rhombohedral NiLa2MnO6 (R-3) / MACE-MPA-0 (machine-learned potential) / K0: 149 GPa
Na4Ba2SrCaBi4 (C2/m) / PBEsol / K0: 27 GPa
Sc4Bi3Te (Cmmm) / PET-OMat-S (machine-learned potential) / K0: 58 GPa
Sc2OsAu (P4/mmm) / PET-OMat-S (machine-learned potential) / K0: 120 GPa
Hf3Ti3GeSi2 (P-62m) / PET-OMat-S (machine-learned potential) / K0: 136 GPa
CoNi2InSb (P-6m2) / MACE-MPA-0 (machine-learned potential) / K0: 128 GPa
In4Ga2N3As3 (P-4m2) / r²SCAN / K0: 92 GPa
Rb5CuO2Te (P4/mmm) / PBEsol / K0: 22 GPa
Sc3In (Pm-3m) / PBEsol / K0: 67 GPa
TaNb2WSe8 (Pmm2) / rVV10 / K0: 47 GPa
Zr2Ti2BiSb (I4mm) / PBEsol / K0: 120 GPa
MnFe4PdCo2 (Pmmm) / MACE-MPA-0 (machine-learned potential) / K0: 163 GPa
Sc3Al (Pm-3m), at the lattice parameters of Sc3Sn / PBEsol / K0: 57 GPa
Ca2Ni2Al (Immm) / MACE-MPA-0 (machine-learned potential) / K0: 45 GPa
Sc5P4Se (Immm) / SevenNet-l3i5 (machine-learned potential) / K0: 98 GPa
SrCu3Si4O12 (Im-3) / r²SCAN (remark: doubtful: two programs disagree under PBEsol) / K0: 271 GPa